DFT (r2SCAN) predicts that AgSbKr2Cl6 (space group Fm-3m, #225) has a formation energy of -0.57 eV/atom.
DFT (r2SCAN) gives Co2(CN2)3 (space group R-3c, #167) a formation energy of 0.16 eV/atom.
DFT (r2SCAN) predicts that Re4Rh3Ge (rhenium rhodium germanide) (space group P-6m2, #187) has a formation energy of 0.02 eV/atom.
DFT (r2SCAN) gives KNbMoO6 (potassium niobium molybdenum oxide) (space group Pm, #6) a formation energy of -2.42 eV/atom.
r²SCAN+rVV10 gives LiBF4 (lithium tetrafluoroborate) (space group R-3, #148) a formation energy of -3.17 eV/atom. When LiBF4 (orthorhombic) is measured, the formation enthalpy is -1876 kJ/mol (298.15 K).
DFT (r2SCAN) predicts that Ra2BaAg3P3 (radium barium silver phosphide) (space group P-62m, #189) has a formation energy of -0.79 eV/atom.
DFT (r2SCAN) gives La2MgSb4 (space group I-4m2) a formation energy of -0.98 eV/atom.
r²SCAN+U predicts that KFeSi2O6 (space group P1) has a formation energy of -2.63 eV/atom.
DFT (r2SCAN) predicts that intermetallic Pt2CdBi (space group P-6m2, #187) has a formation energy of -0.30 eV/atom.
DFT (r2SCAN) predicts that intermetallic GdPt2Be (space group Pnma, #62) has a formation energy of -1.01 eV/atom.
DFT (r2SCAN) predicts that Na3Lu4Ti2O8 (space group R-3m) has a formation energy of -2.80 eV/atom.
r²SCAN+rVV10 gives NaRh2P2 (sodium rhodium phosphide) (space group Pnma, #62) a formation energy of -0.71 eV/atom.
DFT (r2SCAN) gives intermetallic CaCo2Ni3 (space group P6/mmm, #191) a formation energy of 0.04 eV/atom.
HSEsol gives BiCu2TeBr3 (space group P3m1) a formation energy of -0.47 eV/atom.
r²SCAN+rVV10 predicts that RbAg3Te2 (rubidium silver telluride) (space group C2/m, #12) has a formation energy of -0.45 eV/atom.
DFT (r2SCAN) predicts that CsLi2YO3 (cesium lithium yttrium oxide) (space group P6_3mc, #186) has a formation energy of -2.39 eV/atom.